formula & space group & system & functional & density of states N(E) averaged over approximately EF ± 0.4 eV [states/eV per atom] \\
\hline
La2Cu2GeSn & P-6m2 & Sb substituting for Ge, 1 in 4 & r²SCAN+SOC & 0.553 \\